Calculated properties

At the rev-vdW-DF2 level, a 2D form of BrGaS (Pmmn, No. 59) (1 layer) shows a calculated band gap of 1.39 eV.
According to PBE, neutral Cu at an interstitial site in AlGaIn₂O₆ (P-6m2, No. 187) (30-atom cell) has a calculated widest gap near the Fermi level of 1.017 eV and a calculated gap between filled and empty levels of 0.000 eV.
At the PBE+D3(BJ) level, a sheet of WMoSe2Te2 (Pmn21) (3 layers) shows a cleavage energy of 0.61 J/m2.
According to PBE, Mg substituting for Ga (site 2 of 2) in ScGa2AlO6 (R3) (1 in 8) has a net spin moment of the cell of 0.998 μB and a largest spin moment on one atom of 0.074 μB.